Computed values

Formula & Space group & Case & Functional & Formation energy [eV] \\
\hline
γ-GeMg₂O₄ & - & neutral O vacancy, relative to the pure elements, supercell of 28 atoms & MACE-MPA-0 (machine-learned potential) & 4.97 \\
NaYS2 & R-3m & neutral Na interstitial, 28-atom cell, from the pure elements & SevenNet-l3i5 (machine-learned potential) & 0.64 \\